Computed values

Compound	Space group	System	Method	Remark	ω_max(Γ) [cm^-1]
GaAl2P2Sb	I-4m2	-	vdW-DF-cx	without LO-TO splitting	413
NaSbSe2	R-3m	on the lattice of NaGdSe2	hybrid DFT (HSE06)	without LO-TO splitting	188